Calculated properties

* thermal ALD of Cu on Cu(111) from Cu(hfac)2, then AlH3(N(CH3)3), doses: 10 Pa for 2 s then 100 Pa for 10 s, with 5 s purges, hfac: hexafluoroacetylacetonate: a mean-field microkinetic model on r2SCAN+rVV10//rev-vdW-DF2 (worse than guessing on published processes) (remark: this model missed its lab check; the precursor already loosens a ligand as it lands; the model has no sink for the precursor's carbon, so any that stays limits growth; the cycles deposit an excess of the co-reactant's metal, off the film's composition, with solid AlF3 favoured; the co-reactant alone keeps depositing its own metal) net growth per cycle of copper at a deposition temperature of 100 °C 1.9 atoms/nm²